Calculated properties

[DFT-PBEsol] AuCuSn2 in P-6m2, Pb substituting for Sn (next to 6 Au), 1 in 16: substitution energy = 0.37 eV
[DFT-PBE] tetragonal Hf₂GeSiTe₂ in P4̄m2, #115, vanadium substituting for Hf, 1 out of 8 (remark: doubtful: it includes the strain energy of another functional's geometry): substitution energy = 1.62 eV